Computed values

Formula	Space group	Functional	Electrical resistivity at 300 K [μΩ cm]
MnCuSb	F-43m	GGA-PBEsol	64.0
tetragonal ThNi₂B₂C	I4/mmm	r²SCAN	27.0
CaFeO3	Pnma	GGA-PBEsol	33.0
Hf2Nb2Zn	I4/mmm	PBEsol+SOC	34.0
Co5Ge	Cmmm	GGA-PBEsol	14.0
C14 Laves phase ThTc₂	-	PBEsol+SOC	63.0
orthorhombic Pd₅Al	Pnma	GGA-PBEsol	9.3
monoclinic Ti₄CN	P2₁/c	r²SCAN	30.0
tetragonal Pt₅InAs	P4/mmm	PBEsol+SOC	16.0
antiperovskite Mn₃PdN	Pm3̄m	GGA-PBEsol	71.0
Pd8In2Se	P4/mmm	r²SCAN	25.0
TaO	Pm-3m	PBEsol+SOC	19.0